DFT results

## TaV2 [P63/mmc], (10-10) surface, 8.7 Å film
r2SCAN results
mean nearest-neighbour (NN) spacing: 2.570 Å
distance between the top and bottom atomic planes of the slab: 7.367 Å
min. internuclear distance: 2.281 Å

## L12 TaRh3 [Pm-3m], Sb substituting for Rh, 1 in 24
r2SCAN+SOC results
ΔE_sub: 0.66 eV

## BaAuZnIn [R3m], point defect Hg(In), sublattice concentration 1/8
r2SCAN results
ΔE_sub: 0.09 eV

## WPt₆In [P4/mmm], point defect W(In) (q = 0), 32-atom supercell, elemental reference states
r2SCAN results
E_f: 2.46 eV

## Zr₃O [R3̄c], point defect Pd(Zr), sublattice concentration 1/24
PBEsol results
ΔE_sub: 0.92 eV

## Sc₂In₂AlGa₂N₇ [Cm]
HSE06 results
calculated band gap Eg: 3.01 eV

## ordered Ba₀.₅Sr₀.₅F (112̄0) [R3̄m], 8.8 Å thick film
HISS+SOC results
calculated band gap Eg: 0.00 eV

## Fr₃KBr₃Cl [Amm2]
PBEsol results
polycrystalline shear wave velocity: 1.125 km s⁻¹
elastic Debye temperature θD: 105.5 K

## BeHg2S3 [Cmc21]
PET-OMat-S (machine-learned potential) results
bulk modulus: 61 GPa

## Zr₃Ta₃Al₂C₄ [P3m1], point defect Zn(Al) (next to 6 Al, 3 Ta and 3 Zr), sublattice concentration 1/6
HSE12 results
average DOS within approximately ±0.4 eV of the Fermi level: 0.254 states/eV per atom

## BaSr₂Sc₂O₆ (1 0 1) [I4/mmm], 8.0 Å thick film
HSE06 results
calculated band gap Eg: 4.06 eV

## Au₃Ge₂ [P1̄]
HSE06 results
calculated band gap Eg: 0.00 eV